* Al on Zr's site near the interface of amorphous ZrO2 on amorphous Al2O3, 0.7 Å into the amorphous ZrO2 from interface 1, at a site bonded to 7 O: TASK (remark: one site in one model; one charge is only metastable; includes a wider rearrangement of the stack; not converged with the cell's size; the same calculation in HSE06 missed its lab check) E(0/-1) − EV, with EV of amorphous ZrO₂ -0.18 eV